Calculated properties

RPBE//rev-vdW-DF2 predicts that Cu(P(CH3)3)(acac) adsorbed on Al/Cu-terminated η2-CuAl(001) (axes b < c < a) (acac: acetylacetonate) (remark: the same calculation in rev-vdW-DF2 missed its lab check on binding energies) has an adsorption Gibbs free energy ΔG_ads(T, p) at T = 200 °C and p = 10 Pa, harmonic approximation of 0.13 eV, an adsorption Gibbs free energy ΔG_ads(T, p) at T = 300 °C and p = 10 Pa, harmonic approximation of 0.43 eV and an adsorption Gibbs free energy ΔG_ads(T, p) at T = 400 °C and p = 10 Pa, harmonic approximation of 0.72 eV.
r²SCAN+rVV10//rev-vdW-DF2 predicts that SiH2Br2 adsorbate on Mo5Si3(110), Si-terminated (remark: the same calculation in rev-vdW-DF2 missed its lab check on binding energies) has an adsorption Gibbs free energy ΔG_ads(T, p) at T = 200 °C and p = 10 Pa, harmonic approximation of -0.34 eV, an adsorption Gibbs free energy ΔG_ads(T, p) at T = 300 °C and p = 10 Pa, harmonic approximation of -0.08 eV and an adsorption Gibbs free energy ΔG_ads(T, p) at T = 400 °C and p = 10 Pa, harmonic approximation of 0.17 eV.